DFT results

According to r2SCAN, wolframite-type MoNiO$_{4}$ (-1.2% uniaxial strain along [100]) (remark: not the ground state) has a frequency of the lowest Γ-point optical mode (negative values denote imaginary frequencies) of 108.2 cm-1.
At the PET-OMat-S (machine-learned potential) level, Al$_{4}$CuIr [I422] shows a frequency of the lowest Γ-point optical mode (negative values denote imaginary frequencies) of 114.2 cm-1.
According to HSE06, SrAlGaB2O7 [R3] (+3% biaxial strain in the (0001) plane) has a frequency of the lowest Γ-point optical mode (negative values denote imaginary frequencies) of 51.86 cm-1.
At the PBEsol level, Zn$_{2}$GaLa$_{2}$Ge [P-6m2] shows a frequency of the lowest Γ-point optical mode (negative values denote imaginary frequencies) of -48.71 cm-1.